Simulation summary

Calculations on Ni diffusion in bulk Rh with DFT-r2SCAN (remark: this method missed its lab check) yield an energy of the substitutional Ni above the most stable state of Ni there of 0.00 eV and an energy of the pair of substitutional Ni and a vacancy on Rh sites above the most stable state of Ni there of 1.80 eV.